Calculated properties

[CHGNet 0.3.0 (machine-learned potential)] La2RuAlO6 [P4/mmm]: lowest optical phonon at the zone centre (negative if imaginary) = -240.5 cm⁻¹
[GFN1-xTB (tight binding)] Ge3C [P3m1]: lowest optical phonon at the zone centre (negative if imaginary) = 42.44 cm⁻¹
[r2SCAN meta-GGA] Au2Ga [I4/mmm]: lowest optical phonon at the zone centre (negative if imaginary) = 77.70 cm⁻¹
[GFN1-xTB (tight binding)] TaW2MoSe8 [Pmm2]: lowest optical phonon at the zone centre (negative if imaginary) = 19.08 cm⁻¹
[PET-OMAD-S (machine-learned potential)] LuScGaN3 [I4mm]: lowest optical phonon at the zone centre (negative if imaginary) = -69.10 cm⁻¹
[MACE-MPA-0+D3(BJ) (machine-learned potential)] HfZr3S8 [C2/c]: lowest optical phonon at the zone centre (negative if imaginary) = 47.63 cm⁻¹
[DFT-LDA] carbon, 2D sheet, in-plane strain: +1.2%, biaxial: lowest optical phonon at the zone centre (negative if imaginary) = 838.7 cm⁻¹
[PET-OMat-S (machine-learned potential)] LaBi2FeO6 [R3]: lowest optical phonon at the zone centre (negative if imaginary) = 75.46 cm⁻¹
[DFT (PBE)] bismuth antimonate [Cmmm]: lowest optical phonon at the zone centre (negative if imaginary) = 73.80 cm⁻¹, mean electronic relative permittivity = 6.442
[DFT (PBEsol)] In2GaAlAs4 [Cm], on the lattice of In2GaAlP4: lowest optical phonon at the zone centre (negative if imaginary) = 27.73 cm⁻¹
[DFT (PBEsol)] Zr4CP4 [I4/mmm], -0.75% biaxial strain parallel to (001): lowest optical phonon at the zone centre (negative if imaginary) = 26.85 cm⁻¹
[DFT (PBEsol)] SnWO5 [Pm]: lowest optical phonon at the zone centre (negative if imaginary) = -104.4 cm⁻¹
[PET-OMat-S (machine-learned potential)] RhCuAl2 [Fm-3m]: lowest optical phonon at the zone centre (negative if imaginary) = 129.2 cm⁻¹
[DFT-LDA] rock-salt ScN [Fm-3m], +4.5% biaxial strain in the (001) plane: lowest optical phonon at the zone centre (negative if imaginary) = 149.6 cm⁻¹
[DFT (PBEsol)] gamma''-iron mononitride, -1.2% biaxial strain parallel to (001): lowest optical phonon at the zone centre (negative if imaginary) = 662.1 cm⁻¹
[Vashishta (force field)] zinc-blende InP [F-43m], -4.5% biaxial strain in the (001) plane: lowest optical phonon at the zone centre (negative if imaginary) = 330.5 cm⁻¹